Computed values

Ni7Ir [Fm-3m, No. 225], neutral vacant Ir site, Ir-rich regime by DFT-r2SCAN -> defect formation energy 1.50 eV
anorpiment (diarsenic trisulfide), Ge substituting for As, lattice site 2i, frac. coords [0.06, 0.14, 0.33] by r2SCAN+rVV10 with HSE06 band edges -> unpaired electrons (charge +1) 0.00, unpaired electrons (charge 0) 1, unpaired electrons (charge -1) 0.00
YSc5N6 [C2/m, No. 12], Zr substituting for Sc, 4h position, fractional coordinates 0, 0.17, 0.5, optimal growth conditions for forming this defect by r2SCAN with HSE06 band edges (remark: further charges may be stable; Its formation energy is below zero at every Fermi level, so either the crystal takes up this defect in bulk, or a competing phase that would limit it isn't listed) -> formation energy with Fermi level at valence band top (charge +1) -1.37 eV, formation energy with Fermi level at valence band top (charge 0) -0.42 eV
Ti6Ru7Al16 (111) surface [Fm-3m, No. 225], 3 Ti termination above 3 Al by DFT-r2SCAN -> work function 3.90 eV
Li2Pt [P6/mmm], (10-10) surface, ending in Li over Pt by DFT-r2SCAN -> outer atoms move out from slab middle (Li) 0.01 Å
monoclinic InSe [C2/m], Cl on Se's site by r2SCAN+rVV10 with HSE06 band edges -> transition level below conduction band (+1/0) 0.02 eV
CaBi2HfO6 [R3, No. 146], Tb substituting for Ca by DFT-HSE06 (remark: 4f levels left out) -> transition level above valence band (+1/-1) 3.27 eV, transition level below conduction band (+1/-1) 1.02 eV
Rb2WCl6 (110) surface [C2/m, No. 12], RbCl3 termination above W, from the bulk band edges by r2SCAN+U+rVV10 -> electron affinity 4.39 eV